Computed values

Calculations on Ba8In8O19 (Cm, no. 8) with r2SCAN shifted to the HSE06 gap yield a calculated absorption onset energy minus bandgap of 0.29 eV, a photon energy at which the direct absorption coefficient reaches 10 μm⁻¹ of 3.53 eV, an α_dir(589 nm) of 0.00 per μm and an ideal solar cell efficiency for a 0.5 μm thick absorber with direct absorption only of 6.3 %.